rhombohedral Bi2Te3 in R-3m, interstitial Ru; r2SCAN+rVV10; nearest-neighbor Ru-Te distance (charge state +3): 2.73 angstrom; nearest-neighbor Ru-Te distance (charge state +2): 2.73 angstrom; nearest-neighbor Ru-Te distance (charge state +1): 2.74 angstrom; nearest-neighbor Ru-Te distance (charge state 0): 2.79 angstrom; nearest-neighbor Ru-Te distance (charge state -2): 2.65 angstrom